First-principles data

cubic AlP, point defect Co_Al, using elemental reference phases for the atomic chemical potentials | rev-vdW-DF2 with HSE06 band edges (remark: not checked against measurements) | formation energy with Fermi level in mid gap: 2.54 eV | most stable charge with Fermi level in mid gap: -1 e
B₄C (Cm), point defect Taᵢ, using elemental reference phases for the atomic chemical potentials | r²SCAN with HSE06 band edges (remark: a lower state may be missing; not checked against measurements) | formation energy with Fermi level in mid gap: 7.41 eV | most stable charge with Fermi level in mid gap: 1 e
bromellite (BeO), point defect As_O, using elemental reference phases for the atomic chemical potentials | r²SCAN with HSE06 band edges (remark: not converged with the cell's size; not checked against measurements) | formation energy with Fermi level in mid gap: 12.81 eV | most stable charge with Fermi level in mid gap: 0.00 e
4H-SiC (P6₃mc), point defect Ga_C, Wyckoff site 2b, CN = 4 (Si), d_avg = 1.88 Å, elemental reservoirs | r²SCAN with HSE06 band edges (remark: not converged with the cell's size; not checked against measurements) | formation energy with Fermi level in mid gap: 6.61 eV | most stable charge with Fermi level in mid gap: 0.00 e
zincblende InAs (F4̄3m), point defect Y_In, using elemental reference phases for the atomic chemical potentials | r²SCAN+rVV10 with HSE06 band edges (remark: not checked against measurements) | formation energy with Fermi level in mid gap: -1.25 eV | most stable charge with Fermi level in mid gap: 0.00 e
wurtzite GaN, point defect Ta_Ga, using elemental reference phases for the atomic chemical potentials | HSE06 (remark: a hybrid suits this metal reservoir poorly; not checked against measurements) | formation energy with Fermi level in mid gap: -0.76 eV | most stable charge with Fermi level in mid gap: 2 e | formation energy with Fermi level at valence band top (charge +2): -3.98 eV | formation energy with Fermi level at valence band top (charge +1): -0.97 eV
polar orthorhombic ZrO₂, point defect Re_Zr, using elemental reference phases for the atomic chemical potentials | r²SCAN with HSE06 band edges (remark: not checked against measurements) | formation energy with Fermi level in mid gap: 7.38 eV | most stable charge with Fermi level in mid gap: 1 e
ordered GeSe₀.₇₅S₀.₂₅ (P1̄), point defect Hf_Ge, ordered alloy phase, 2i site with 1 S and 2 Se in the first coordination shell, ⟨d⟩ = 2.53 Å, atoms exchanged with pure-element reservoirs | r²SCAN+rVV10 with HSE06 band edges (remark: a lower state may be missing; not checked against measurements) | formation energy with Fermi level in mid gap: -1.00 eV | most stable charge with Fermi level in mid gap: 1 e
α-SnO, vanadium on the Sn site, using elemental reference phases for the atomic chemical potentials | HSE06 (remark: an unsure finite-size correction; a hybrid suits this metal reservoir poorly; not checked against measurements) | formation energy with Fermi level in mid gap: -1.59 eV | most stable charge with Fermi level in mid gap: 0.00 e | formation energy with Fermi level at valence band top (charge 0): -1.59 eV
YAG (Y₃Al₅O₁₂) (Ia3̄d), point defect Ru_Al, at the 16a Wyckoff position, CN = 6 (O), d_avg = 1.92 Å, Δμ_i = 0 for all exchanged species, referenced to the pure elements | r²SCAN with HSE06 band edges (remark: not checked against measurements) | formation energy with Fermi level in mid gap: 6.56 eV | most stable charge with Fermi level in mid gap: 1 e
YAl₃N₄ (Cm), point defect Mo_Al, atomically ordered alloy, substitution at the 2a Wyckoff site, 4 neighbouring N atoms, average site–N distance 1.95 Å, atoms exchanged with the pure elements | rev-vdW-DF2 with HSE06 band edges (remark: not checked against measurements) | formation energy with Fermi level in mid gap: 2.95 eV | most stable charge with Fermi level in mid gap: 2 e
As₂Se₃ (C2/m), point defect Ga_As, Wyckoff position 4i, 6-fold coordinated by Se at 2.68 Å on average, Δμ_i = 0 for all elements (elemental references) | r²SCAN+rVV10 with HSE06 band edges (remark: not checked against measurements) | formation energy with Fermi level in mid gap: -1.11 eV | most stable charge with Fermi level in mid gap: 0.00 e
zincblende AlAs (F4̄3m), point defect Agᵢ, using elemental reference phases for the atomic chemical potentials | r²SCAN with HSE06 band edges (remark: a lower state may be missing; not checked against measurements) | formation energy with Fermi level in mid gap: 1.93 eV | most stable charge with Fermi level in mid gap: 1 e
B-Nb₂O₅, point defect Sb_Nb, using elemental reference phases for the atomic chemical potentials | r²SCAN with HSE06 band edges (remark: not checked against measurements) | formation energy with Fermi level in mid gap: 5.07 eV | most stable charge with Fermi level in mid gap: 0.00 e
ceria (CeO₂), point defect Ga_Ce, using elemental reference phases for the atomic chemical potentials | HSE06 (remark: a hybrid suits this metal reservoir poorly; not checked against measurements) | formation energy with Fermi level in mid gap: 8.63 eV | most stable charge with Fermi level in mid gap: -1 e | formation energy with Fermi level at valence band top (charge +3): 4.90 eV | formation energy with Fermi level at valence band top (charge +2): 5.80 eV | formation energy with Fermi level at valence band top (charge +1): 7.06 eV | formation energy with Fermi level at valence band top (charge -1): 10.45 eV
MgAl₂O₄ spinel (Fd3̄m), point defect C_Mg, using elemental reference phases for the atomic chemical potentials | rev-vdW-DF2 with HSE06 band edges (remark: not checked against measurements) | formation energy with Fermi level in mid gap: 7.51 eV | most stable charge with Fermi level in mid gap: 2 e
tungstenite (WS₂) (P6₃/mmc), point defect In_W, using elemental reference phases for the atomic chemical potentials | r²SCAN+rVV10 with HSE06 band edges (remark: not checked against measurements) | formation energy with Fermi level in mid gap: 4.66 eV | most stable charge with Fermi level in mid gap: -1 e
c-Si, point defect Fe_Si, using elemental reference phases for the atomic chemical potentials | r²SCAN with HSE06 band edges (remark: not checked against measurements) | formation energy with Fermi level in mid gap: 2.59 eV | most stable charge with Fermi level in mid gap: 0.00 e
MgO (Fm3̄m), point defect P_Mg, using elemental reference phases for the atomic chemical potentials | r²SCAN with HSE06 band edges (remark: an unsure finite-size correction; not checked against measurements) | formation energy with Fermi level in mid gap: 5.92 eV | most stable charge with Fermi level in mid gap: 3 e
hexagonal La₂O₃ (P3̄m1), point defect Cuᵢ, using elemental reference phases for the atomic chemical potentials | HSE06 (remark: a lower state may be missing; not checked against measurements) | formation energy with Fermi level in mid gap: 2.60 eV | most stable charge with Fermi level in mid gap: 1 e | formation energy with Fermi level at valence band top (charge +3): -2.22 eV | formation energy with Fermi level at valence band top (charge +2): -1.37 eV | formation energy with Fermi level at valence band top (charge +1): -0.03 eV | formation energy with Fermi level at valence band top (charge -1): 8.24 eV
orthorhombic Ta₃N₅, point defect Mo_Ta, Wyckoff position 8f, coordinated by 6 N at 2.09 Å on average, all Δμ = 0 | rev-vdW-DF2 with HSE06 band edges (remark: not checked against measurements) | formation energy with Fermi level in mid gap: 2.27 eV | most stable charge with Fermi level in mid gap: 1 e
ordered Hf₀.₅Zr₀.₅O₂ (P2₁), point defect Cu_Hf, ordered compound, μ_i set to the pure elements | r²SCAN with HSE06 band edges (remark: not checked against measurements) | formation energy with Fermi level in mid gap: 9.36 eV | most stable charge with Fermi level in mid gap: -2 e
ordered In₀.₇₅Al₀.₂₅As (P4̄3m), point defect S_As, ordered compound, μ_i set to the pure elements | r²SCAN+rVV10 with HSE06 band edges (remark: not checked against measurements) | formation energy with Fermi level in mid gap: -0.77 eV | most stable charge with Fermi level in mid gap: 1 e
sphalerite ZnSe, point defect B_Se, using elemental reference phases for the atomic chemical potentials | r²SCAN with HSE06 band edges (remark: not checked against measurements) | formation energy with Fermi level in mid gap: 5.77 eV | most stable charge with Fermi level in mid gap: -1 e